Computed values

Formula; Space group; Case; Method; Remark; Result
Sn in Cu at 500 K; -; -; r²SCAN; -; "free energy change per solute atom on segregation from the bulk to grain boundaries -0.620 eV; E_seg at the most stable site -1.01 eV; volume change per dissolved impurity atom 10.6 Å^3"
orthorhombic GeAsSe(001)/orthorhombic CdP₂(010); -; -; r²SCAN+rVV10 with HSE06 band edges; -; "valence band discontinuity ΔEv (positive if higher in GeAsSe) -1.79 eV; conduction band discontinuity ΔEc (positive if higher in GeAsSe) -1.63 eV"
cubic LaRu₂(100) on cubic CaO(100); -; -; r²SCAN+rVV10; -; "shortest interfacial contact distance 2.11 Å; interface dipole barrier 1.92 eV"
I-42m Ag2BaGeS4(110) on P-1 In4Sn3O12(001); -; -; r²SCAN+rVV10 with HSE06 band edges; -; "valence band discontinuity ΔEv (positive if higher in Ag₂BaGeS₄) 2.90 eV; conduction band discontinuity ΔEc (positive if higher in Ag₂BaGeS₄) 1.74 eV"
Ca4OSe3; P21; no spin; r²SCAN; -; cell volume per atom 27.8 Å^3/atom
orthorhombic Sb₂Se₃(100) on chalcopyrite CaGeN₂(001); -; -; r²SCAN+rVV10; -; "ideal work of separation (W_sep) 0.754 J/m²; shortest interfacial contact distance 1.87 Å; interface dipole barrier 0.663 eV"
interface between V and InAs(001); -; -; r²SCAN; -; interface energy -0.124 J/m²
Pnma Ru4Si3(001) on P21/c Sr2B2O5(001); -; -; r²SCAN+rVV10; -; "shortest interfacial contact distance 1.95 Å; interface dipole barrier 2.73 eV"
orthorhombic WTe₂(001) on face-centered cubic Ag(111); -; -; r²SCAN+rVV10; -; "ideal work of separation (W_sep) 0.844 J/m²; shortest interfacial contact distance 2.70 Å; contact potential difference (CPD) 0.225 eV"
rhombohedral MgB₉N(0001) on cubic Ge(100); -; -; r²SCAN+rVV10; -; "ideal work of separation (W_sep) 1.94 J/m²; shortest interfacial contact distance 2.01 Å; interface dipole barrier -0.149 eV"
orthorhombic GdAlO₃(001)/cubic BaSnO₃(110), fit 2; -; -; r²SCAN+rVV10 with HSE06 band edges; 4f levels left out; "valence band discontinuity ΔEv (positive if higher in GdAlO₃) -0.0634 eV; conduction band discontinuity ΔEc (positive if higher in GdAlO₃) 4.19 eV"
orthorhombic LaYO₃(100) on cubic ZnGa₂O₄(110); -; -; r²SCAN+rVV10; -; "ideal work of separation (W_sep) 2.45 J/m²; shortest interfacial contact distance 1.86 Å; interface dipole barrier -2.07 eV"